r2SCAN+rVV10 predicts that the band of the antisymmetric C-H stretch of CH3 bonded to Si (4 modes per cell) at the reacting site after the step O-H* + O-SiMe2(NMe2)* → (O)2SiMe2* + HNMe2 (earlier: SiMe2(NMe2)2 binds at O-H and loses NMe2 as HNMe2) on a-SiO2 (4.1 OH/nm²) (1.5 nm² cell) (remark: such values missed their lab check in r2SCAN+rVV10; one small patch, and a learned potential made the glass; the product may have lower forms) has a lowest harmonic normal-mode frequency within the band of 3104 cm-1 and a highest harmonic normal-mode frequency within the band of 3132 cm-1.

r2SCAN+rVV10 predicts that the band of the Si-H stretch of SiH bonded to three Si (3 modes per cell) at the reacting site after the step Si-H* + SiCl4 → Si-SiCl3* + HCl on H-terminated Si(100)-(2×1) (one H per dimer atom) (1.2 nm² cell) (remark: the product may have lower forms) has a lowest harmonic normal-mode frequency within the band of 2178 cm-1 and a highest harmonic normal-mode frequency within the band of 2193 cm-1.